Calculations on Sc4Ru7Ge6 (Im-3m) with r2SCAN yield a net magnetic moment μ of 0.00 Bohr magnetons per atom.
Calculations on FeGe2Te3 (Cm) with r2SCAN yield a net magnetic moment μ of 0.00 Bohr magnetons per atom.
Calculations on Lu2B3 (R-3m) with r2SCAN yield a net magnetic moment μ of 0.00 Bohr magnetons per atom.
Calculations on rhombohedral AlF3 with HSE06 yield a net magnetic moment μ of 0.00 Bohr magnetons per atom.